Calculations on ScMnCdHoO$_6$ [R3, #146] with r2SCAN+U (remark: 4f moments left out) yield a maximum local moment m$_{max}$ of 2.61 Bohr magnetons, a magnetization of 0.00 T and an energy gain of the FM state over the most stable alternative spin configuration of -2.8 meV per magnetic atom.
Calculations on FeScRuO$_5$ (iron scandium ruthenium oxide) [I4/mmm, #139] with r2SCAN+U yield a maximum local moment m$_{max}$ of 3.70 Bohr magnetons, a magnetization of 0.00 T and an energy gain of the FM state over the most stable alternative spin configuration of -147 meV per magnetic atom.
With r²SCAN, we obtain for SmMn$_2$Ge$_2$ (samarium manganese germanide) [I4/mmm, #139] a volumetric mass density of 7.25 g cm⁻³, an energy relative to competing phases of -108 meV/atom and an electronic DOS g(E$_F$) of 0.47 per eV per atom.
With r²SCAN, we obtain for Mn$_2$CrTaHfSiH$_3$ [Cm, #8] a maximum local moment m$_{max}$ of 2.09 Bohr magnetons, a magnetization of 0.00 T and a magnitude of the spin polarization at the Fermi level of 0.00 %.
Calculations on CaAu$_3$BiF$_2$ (calcium gold bismuth fluoride) [P2$_1$/c, #14] with r²SCAN yield a heat of formation of -1.76 eV atom⁻¹.
With HSE06+D3, we obtain for MoSbO5 [P-1] (remark: the magnetic order is undecided) a maximum local moment m$_{max}$ of 0.36 Bohr magnetons, a magnetization of 0.04 T and an energy gain of the FM state over the most stable alternative spin configuration of 0.0 meV per magnetic atom.
With r2SCAN+rVV10, we obtain for intermetallic K$_6$Hg$_3$PbSn$_2$ [Cmcm, #63] a net magnetization of 0.00 μB per atom.
Calculations on Ca2Y3Co5C5 [P42/mmc] with r²SCAN yield a maximum local moment m$_{max}$ of 1.52 Bohr magnetons, a magnetization of 0.00 T, a magnitude of the spin polarization at the Fermi level of 0.00 % and an energy gain of the FM state over the most stable alternative spin configuration of -62.2 meV per magnetic atom.
Calculations on SnAlCo$_2$Fe$_2$NbZr [P-4m2, #115] with r2SCAN+rVV10 yield an atomic volume of 14.3 A^3/atom.
Calculations on HfNb$_2$O$_7$ (hafnium niobium oxide) [Cm, #8] with r2SCAN+rVV10 yield a theoretical band gap of 2.78 eV.
Calculations on intermetallic ReMn [P-6m2, #187] (ISPIN = 1) with r²SCAN yield a theoretical band gap of 0.00 eV.
With r²SCAN, we obtain for BaZn4O5 [C2] an atomic volume of 13.6 A^3/atom.
Calculations on MnAlSi$_2$ (manganese aluminum silicide) [C2/m, #12] with r²SCAN (remark: the magnetic order is undecided) yield a net magnetization of 0.46 μB per atom.
Calculations on Ni$_2$Ga$_2$O$_5$ (nickel gallium oxide) [P2, #3] with r2SCAN+U yield an atomic volume of 9.9 A^3/atom.
Calculations on BaTi$_2$O$_4$ (barium titanium oxide) [Amm2, #38] with r2SCAN+U yield a volumetric mass density of 5.61 g cm⁻³, an energy relative to competing phases of 44 meV/atom and an electronic DOS g(E$_F$) of 0.06 per eV per atom.
With r²SCAN, we obtain for Nb4Mn2FeBe6 [R-3m] an atomic volume of 12.3 A^3/atom.
With HSEsol, we obtain for TiIr2O5 [Cc] a net magnetization of 0.00 μB per atom.
With r²SCAN, we obtain for the (10-12) surface of Ni$_{12}$Be$_5$AlSi$_6$ (nickel beryllium aluminum silicide) [P3, #143] (ISPIN = 1) a surface energy σ of 2.17 J/m2.
Calculations on TiMn2Rh [P4/mmm] with r²SCAN yield a heat of formation of -0.42 eV atom⁻¹.
With r2SCAN+rVV10, we obtain for Ir$_2$MoO$_7$ (iridium molybdenum oxide) [P2$_1$/c, #14] a net magnetization of 0.00 μB per atom.
With r2SCAN+DMFT at 600 K with a fixed double counting, paramagnetic, we obtain for Ti3Si4 [Cmcm] a paramagnetic DMFT band gap of 0.0 eV, a DMFT mass enhancement 1/Z of 1.15, a linear specific-heat coefficient γ (DMFT, per f.u.) of 8.4 mJ/(mol K²), a largest single-axis instantaneous local moment from dynamical mean-field theory of 1.64 Bohr magnetons and a max. long-lived local moment m$_z$ (DMFT, PM phase) of 0.11 Bohr magnetons.
Calculations on NiSi(BO3)2 [R-3] with r2SCAN+U yield a volumetric mass density of 4.20 g cm⁻³ and an energy relative to competing phases of 47 meV/atom.
Calculations on Fe3Pt8Al [C2/m] with r²SCAN (remark: the crystal is unstable) yield an exothermicity of reaction with solid S of 0.93 eV per S atom.
Calculations on Ga$_5$Ge$_3$ (gallium germanide) [C2, #5] with r²SCAN yield an atomic volume of 21.1 A^3/atom.